Calculated properties

HSE06-D3(BJ)//r2SCAN+rVV10 with a ωB97M-V cluster correction predicts that the etch step (*Si)2(*SiCl)SiCl + HF(g) → (*Si)2(*SiCl)SiF + HCl(g) (HF replacing Cl) on Si(100)-(2×1), with one Cl on each dimer atom (1.18 nm² cell) (remark: not checked against measurements) has an adsorption energy E_ads before reaction (negative = exothermic) of -0.12 eV, an E_rxn (non-interacting products minus non-interacting reactants) of -0.11 eV, a reaction energy before product desorption (relative to isolated reactants) of -0.29 eV and a desorption energy E_des of the volatile product of 0.17 eV.